First-principles data

Cl1 P1 Ta1 [Cm, #8], biaxially strained by +1% in the (001) plane / rev-vdW-DF2 / DOS within ~0.2 eV of EF: 0.352 states/eV per atom / strain-induced change in total energy: 1.470 meV per atom / mean in-plane stress σ∥ (positive = tensile): 1.442 GPa
Co9AgCu2 [P-1], -1.5% biaxial strain in the (001) plane / SCAN+rVV10 / DOS within ~0.4 eV of EF: 0.714 states/eV per atom / DOS spin polarization near EF: -64.94 % / largest single-site spin moment (m_max): 1.923 Bohr magnetons
LiBa2CuP2 [P-6m2] / GW (G0W0 from HSE06) / computed energy band gap: 1.1 eV
CoRuCuAl2 [P4mm] / r²SCAN / a-axis length: 2.900 Å / cell parameter along the c axis: 14.60 Å / calculated density: 7.505 g/cm³ / average nearest-neighbour interatomic distance: 2.497 Å / shortest center-to-vertex distance in the Cu coordination polyhedron: 2.502 Å / maximum first-shell Cu–neighbour separation r_max: 3.146 Å
As1 In4 N2 P1 [P3m1, #156] / HSE (remark: doubtful: it includes the strain energy of another functional's geometry) / ΔEf: 0.1 eV per atom
MoCo5 [Cmmm] / BEEF-vdW / DOS within ~0.2 eV of EF: 1.204 states/eV per atom / DOS spin polarization near EF: -44.96 % / largest single-site spin moment (m_max): 1.401 Bohr magnetons
As2 Bi1 Te3 [P-3m1, #164], [1-100]–[0001] shear strain: +1.2% / PET-MAD-S 1.6+D3(BJ) (machine-learned potential) / strain-induced change in total energy: 0.312 meV per atom / stress in shear: 0.302 GPa
ordered Cs0.5K0.5InPb [P4mm, #99] / GGA-PBEsol (remark: doubtful: the k-mesh, or the interpolation on it, may be too coarse) / DOS within ~0.2 eV of EF: 0.218 states/eV per atom